Task: estimate the HSE06 ΔSCF result for an O atom (bonded to 1 Si at 1.70 Å and 2 Al at 1.90 to 1.96 Å; 2.7 Å from the defect's centre; 0.8 Å into the amorphous Al2O3 from the interface at the Si face (0001) of 4H-SiC) at interstitial H (charge -1; 2.8 Å into the amorphous Al2O3 from the interface at the Si face (0001) of 4H-SiC) in a stack of Al2O3 on 4H-SiC(0001) (remark: atoms' shifts narrowly missed their lab check; one small model of the interface; includes a wider rearrangement of the stack; atoms move off their sites).
Answer: core-level O 1s binding-energy shift (relative to the mean line inside the amorphous Al2O3 without the defect) -0.63 eV

Q: What does HSE06 ΔSCF on r²SCAN+rVV10 geometries give for an O atom (in C3H8AlO2; bonded to C and Al, and to Hf of the surface) of the adsorbed product of the step O-AlMe(OiPr)* + H2O → O-Al(OH)(OiPr)* + CH4 (earlier: AlMe2(OiPr) monomer binds at O-H and loses Me as CH4) on surface-hydroxylated m-HfO2(-111) (2.3 OH_t and 2.3 OH_br per nm²) (at a coverage of 0.76/nm²) (remark: not checked against measurements; the product may have lower forms)?
A: The core-level O 1s binding-energy shift (relative to O bonded to C and Al in gaseous AlMe2(OiPr)) is 0.01 eV.

Q: What does HSE06 ΔSCF give for an O atom (bonded to 2 Si at 1.66 to 1.67 Å with an angle of 164°; 2.7 Å from the defect's centre; 2.8 Å into the amorphous SiO2 from the Si0.75Ge0.25/SiO2 interface at the channel's lower face) at interstitial H (charge +1; 2.8 Å into the amorphous SiO2 from the SiO2/HfO2 interface nearest the channel's lower face) in a stack of HfO2/SiO2 on Si0.75Ge0.25(001) strained to Si (remark: atoms' shifts narrowly missed their lab check; one small model of the interface; the alloy is an ordered stand-in)?
A: The core-level O 1s binding-energy shift (relative to the same atom without the defect) is 0.44 eV.

Task: estimate the r²SCAN ΔSCF on HSE06 geometries result for an O atom (bonded to 1 Al at 1.74 Å and 1 Zr at 1.89 Å with an angle of 126°; bonded to the added Al; 0.5 Å into the orthorhombic Hf0.5Zr0.5O2 from the interface) at an O vacancy with 2 Al in place of Hf and Zr beside it (charge -2; 1.0 Å into the orthorhombic Hf0.5Zr0.5O2 from the interface) in a stack of orthorhombic Hf0.5Zr0.5O2(100) on amorphous SiO2 (remark: atoms' shifts narrowly missed their lab check; one small model of the interface; the alloy is an ordered stand-in).
Answer: core-level O 1s binding-energy shift (relative to the mean line inside the orthorhombic Hf0.5Zr0.5O2 without the defect) -1.13 eV

Q: What does HSE06 ΔSCF on r²SCAN geometries give for an O atom (neighbours Ga at 1.78 Å (which has 4 O), Zn at 1.95 Å (5 O), Zn at 1.97 Å (4 O); 3.54 Å from the defect) at an O vacancy (charge 0; the missing O was bonded to 3 Ga and 1 Zn; nearest metals Ga at 1.6 Å, Ga at 1.8 Å, Ga at 2.1 Å, Zn at 2.7 Å and Ga at 3.5 Å) in amorphous gallium-zinc oxide (5:1 Ga:Zn) (remark: not checked against measurements; a learned potential made the glass)?
A: The core-level O 1s binding-energy shift (relative to its element's mean in the defect-free film) is -0.91 eV.

Q: What does r²SCAN ΔSCF on HSE06 geometries give for an O atom (bonded to 3 Hf at 2.02 to 2.09 Å; 2.5 Å from the defect's centre; 3.3 Å into the monoclinic HfO2 from the interface) at an O vacancy (charge -2; 2.5 Å into the monoclinic HfO2 from the interface) in a stack of amorphous SiO2 with a monoclinic HfO2(001) overlayer (remark: atoms' shifts narrowly missed their lab check; one small model of the interface)?
A: The core-level O 1s binding-energy shift (relative to the mean line inside the monoclinic HfO2 without the defect) is -0.90 eV.

Task: estimate the HSE06 ΔSCF on r²SCAN+rVV10 geometries result for an O atom (bonded to C and Si, and to Si of the surface; O-C 1.44 Å, O-Si 1.92 Å, O-surface Si 1.75 Å) of intact adsorbed Si(nPr)(OMe)3 on dehydrated a-SiO2 surface carrying free OH groups (1.4 per nm²) alongside strained, exposed Si atoms (at a coverage of 0.69/nm²) (remark: not checked against measurements; one small patch, and a learned potential made the glass; the surface is metastable, as it has a lower form).
Answer: core-level O 1s binding-energy shift (relative to O bonded to C and Si in gaseous Si(nPr)(OMe)3, 1.42 and 1.64 Å from its heavy neighbours) 1.62 eV

Task: estimate the PBEsol ΔSCF on r²SCAN+rVV10 geometries result for an O atom (bonded to C and Hf; one of 2 alike) of intact adsorbed Hf(OtBu)4 on Ru(0001), with a quarter layer of O in hcp hollows (2×2) (coverage 0.57 per nm²) (remark: not checked against measurements; a bond of the surface opens).
Answer: core-level O 1s binding-energy shift (relative to O bonded to C and Hf in gaseous Hf(OtBu)4, after adding the adsorbate-free surface's work function) -0.46 eV

Q: What does r²SCAN ΔSCF give for the Zr(Y)-O(i) complex in C-type Y2O3 (charge -1, on the Y site with 6 O at 2.25 to 2.33 Å, atom: O with 1 Zr at 2.06 Å, 3 Y at 2.26 to 2.29 Å and 4 O at 2.51 to 2.65 Å, part of the defect) (remark: such values missed their lab check)?
A: The core-level O 1s binding-energy shift (relative to the perfect crystal) is -0.73 eV, the initial-state part of the O 1s shift (relative to the perfect crystal) is -0.74 eV and the final-state (screening) part of the O 1s shift (relative to the perfect crystal) is 0.01 eV.

Task: estimate the r²SCAN ΔSCF on HSE06 geometries result for an O atom (bonded to 2 Si at 1.60 to 1.61 Å with an angle of 162°; 4.4 Å from the defect's centre; 1.8 Å into the amorphous SiO2 from the interface) at a Si dangling bond (backed by three Si, a centre of the Pb family) (charge +1; 1.5 Å into the Si from the interface) in a stack of SiO2 film on the Si(111) substrate in model 2 (remark: atoms' shifts narrowly missed their lab check; one small model of the interface).
Answer: core-level O 1s binding-energy shift (relative to the mean line inside the amorphous SiO2 without the defect) -0.13 eV

Q: What does r²SCAN ΔSCF give for an O atom (neighbours Ga at 1.83 Å (which has 4 O), Ga at 1.85 Å (4 O), Zn at 1.98 Å (4 O)) in amorphous gallium-zinc oxide (2:1 Ga:Zn) (sample 6, generated by quenching, no defect introduced) (remark: not checked against measurements; a learned potential made the glass)?
A: The core-level O 1s binding-energy shift (relative to its element's mean in the defect-free film) is 0.08 eV.

Task: estimate the HSE06 ΔSCF on r²SCAN geometries result for an O atom (neighbours Ga at 1.87 Å (which has 4 O), In at 2.15 Å (6 O), In at 2.16 Å (4 O); 2.44 Å from the defect) at interstitial H (charge -1; as H on metal; nearest metals Ga at 1.8 Å, In at 1.9 Å, Ga at 2.6 Å, In at 2.8 Å and Zn at 3.5 Å) in a-InGaZnO4 cooled at a rate of 3 × 10¹² K/s (remark: not checked against measurements; a learned potential made the glass; usually not the lowest form at this charge; includes a lasting rearrangement of the glass; without the cell's charged background, about 0.2 eV higher per unit of positive charge).
Answer: core-level O 1s binding-energy shift (relative to its element's mean in the defect-free film) -0.65 eV

Q: What does HSE06 ΔSCF on r²SCAN geometries give for the Be(C)-O(C) complex in cubic C in #227 (charge 0, atom: O with 3 C at 1.59 to 1.60 Å and 1 Be at 1.68 Å, part of the defect) (remark: such values missed their lab check; one k-point can split like atoms by about 0.3 eV)?
A: The core-level O 1s binding-energy shift (relative to interstitial O at charge 0) is 3.20 eV.

Q: What does PBEsol ΔSCF on r²SCAN geometries give for the Al(Mg)-Na(Mg) complex in B1 MgO (charge 0, atom: O with 1 Al at 1.94 Å, 4 Mg at 2.02 to 2.27 Å and 1 Na at 2.22 Å, 1.9 Å from the defect) (remark: such values missed their lab check)?
A: The core-level O 1s binding-energy shift (relative to the perfect crystal) is 0.01 eV.

Q: What does HSE06 ΔSCF on r²SCAN+rVV10 geometries give for an O atom (bonded to C, and to Ti of the surface; accepting an H bond from O) of intact adsorbed acetylacetone (enol) on clean (101) face of TiO2 in the anatase structure (at a coverage of 0.86/nm²) (remark: not checked against measurements)?
A: The core-level O 1s binding-energy shift (relative to O bonded to C in gaseous Hacac) is 0.55 eV.

Task: estimate the r²SCAN ΔSCF result for an O atom (neighbours Zn at 1.83 Å (which has 3 O), Ga at 1.86 Å (4 O), Ga at 1.91 Å (4 O); 3.4 Å from the defect) at an O vacancy (charge +2; the missing O was bonded to 2 In and 2 Zn; nearest metals Zn at 1.8 Å, In at 2.3 Å, In at 2.3 Å, Zn at 2.8 Å and Ga at 3.3 Å) in a-InGaZnO (In:Ga:Zn = 1:1:2) (remark: not checked against measurements; a learned potential made the glass; without the cell's charged background, about 0.2 eV higher per unit of positive charge).
Answer: core-level O 1s binding-energy shift (relative to its element's mean in the defect-free film) 0.60 eV